DFT results

gas-phase dissociative ionization e⁻ + Ru(allyl)Br → RuBr + allyl⁺ + 2 e⁻ by ωB97M-V//ωB97X-D3(BJ) (remark: not checked against measurements; unsure, as CCSD(T) disagrees) => thermochemical threshold energy at 0 K 10.89 eV
the gas-phase dissociative ionization e⁻ + GaH2(NHMe) → GaH(NHMe) + H⁺ + 2 e⁻ by ωB97M-V//ωB97X-D3(BJ) (remark: not checked against measurements) => thermochemical threshold energy at 0 K 16.93 eV